{"compound": "HfSnSiO6", "space_group": "P2221, #17", "system": "P2221 atomic arrangement with 0% mixed pairs", "method": "MACE-MPA-0 (machine-learned potential)", "energy relative to the ordered P2 structure [meV atom⁻¹]": 5.964}